{"formula": "Ag2PbS2Te", "sg": "Imm2, no. 44", "xc": "r2SCAN", "formation energy per atom [eV/atom]": -0.2}
{"formula": "zinc hexafluorozirconate", "sg": "R-3, no. 148", "xc": "r2SCAN", "static ε_r": 7}
{"formula": "Ag2InAlS2Se2", "sg": "C2, no. 5", "xc": "PBEsol", "compression modulus [GPa]": 62}
{"formula": "ZrV5W2", "sg": "I4/mmm, no. 139", "xc": "PBEsol", "volume per atom [Å³ per atom]": 15}